Computed values

Formula & Symmetry & Theory & Real permittivity ε′ at 633 nm & Imaginary part of the relative permittivity at 633 nm \\
\hline
PdCuAg2 & P4/mmm, No. 123 & DFT-r2SCAN & -9.2 & 13 \\
LaYPtAg & F-43m, No. 216 & DFT-r2SCAN & -0.54 & 7.2 \\
LaNi9Ge2 & I41/amd & DFT-r2SCAN & -12 & 23 \\
MgHf3In4 & Pmna & DFT-r2SCAN & 2.3 & 24 \\
Pd8Zn & I4/mmm, No. 139 & DFT-r2SCAN & -15 & 19 \\
ScIrBi & F-43m, No. 216 & DFT-r2SCAN & 14 & 5.2 \\
Sc2ZrZn & P4/mmm, No. 123 & DFT-r2SCAN & 0.98 & 17 \\
CaIrGa3Al & Pmma, No. 51 & DFT-r2SCAN & 15 & 28 \\
Mg2Co5GaB2 & P4/mbm, No. 127 & DFT-r2SCAN & -0.13 & 16 \\
Ti2AlB2 & Cmmm, No. 65 & DFT-r2SCAN & 4.6 & 17 \\
SrGeP & P4/nmm, No. 129 & r2SCAN+rVV10 & 8.4 & 10 \\
SrZn2Ga2 & I4/mmm & DFT-r2SCAN & 3.9 & 12 \\
LaCuAl4 & Cmcm, No. 63 & DFT-r2SCAN & -4.4 & 32 \\
Mg2AgZn2 & C2/c, No. 15 & DFT-r2SCAN & -25 & 26 \\
TaNbGaC & P-3m1, No. 164 & DFT-r2SCAN & 6.9 & 16 \\
BaCa2Al & P4/mmm, No. 123 & DFT-r2SCAN & -5.0 & 10 \\